Computed values

- MgZnAl4O8 (F-43m, cubic), neutral Zn on the Al site, 28-atom cell, chemical potentials of the pure elements: PBE (remark: doubtful: it includes the strain energy of another functional's geometry) energy of formation 6.1 eV
- AlBN2 (P3m1), neutral H interstitial, under -1% of biaxial strain in the (0001) plane, 36-atom cell, from the pure elements: PBE (remark: doubtful: it includes the strain energy of another functional's geometry) energy of formation 2.1 eV
- TaV4Mo (F-43m, cubic), neutral Mo on the Ta site, 24-atom cell, chemical potentials of the pure elements: PET-OMAD-S (machine-learned potential) energy of formation 0.4 eV
- TiTaSi4 (P21/m, monoclinic), neutral Ti vacancy defect, 24-atom cell, chemical potentials of the pure elements: PET-OMat-S (machine-learned potential) energy of formation 2.4 eV